Calculated properties

monoclinic WPtS2Se2 in C2/m, No. 12 by r2SCAN+rVV10 (remark: without LO-TO splitting) → top zone-centre optical mode 322 cm-1